Crystal	Symmetry	Functional	DOS effective mass m_d* of the conduction band [m_0]	CB effective density of states at 300 K [cm⁻³]	gap to the next-higher conduction band in the same spin channel [eV]	m_h* [m_0]	Hole DOS mass m_dh [m_0]	Effective DOS N_v (T = 300 K) [cm⁻³]
Cm(OH)2Br	P21/m	r²SCAN	26	3.3e+21	0.00	2.0	3.6	1.7e+20